## HfZr₂TiO₈ (Pm)
DFT (PBEsol) results
mean distance from Zr to its 5 nearest neighbours: 2.029 Å

## HfZrTi₂O₈ (Pm)
DFT (PBEsol) results
mean distance from Zr to its 5 nearest neighbours: 2.022 Å
mean distance from Hf to its 5 nearest neighbours: 2.009 Å